[r2SCAN+rVV10] Q³ α-cristobalite SiO2(101) surface (4.9 SiOH nm⁻²), band of the bend of OH bonded to Si (mixed with the Si-O stretch of OH bonded to Si; motion of the slab's own bonds; the lower in wavenumber of 2 such; one mode per cell) at the reacting site after the step O-HfBr3* + H2O → O-HfBr2(OH)* + HBr (earlier: HfBr4 binds at O-H and loses Br as HBr), 1.6 nm² cell (remark: not checked against measurements; the product may have lower forms): infrared intensity per cell for polarization perpendicular to the surface = 19 km/mol